SnW3SSe7 (P3m1), (0001) biaxial strain, ε = -0.8% by GFN1-xTB (tight binding) (remark: doubtful: it relaxed to a cell whose proportions differ from the given one's by over 8%) → calculated electronic band gap 0.00 eV